Computed values

Al₂Cu₅ZnCa₄ (space group Amm2, #38) was studied in r²SCAN, where its mean nearest-neighbour (NN) distance of copper for a coordination number of 12 equals 2.919 Å.
Within r²SCAN, Cu₅Pd₂ (space group C2/m, #12) is found to have a mean nearest-neighbour (NN) distance of copper for a coordination number of 12 of 2.608 Å.
PtPd₈Cu₂ (space group C2/m, #12) was studied in r²SCAN, where its mean nearest-neighbour (NN) distance of copper for a coordination number of 12 equals 2.697 Å.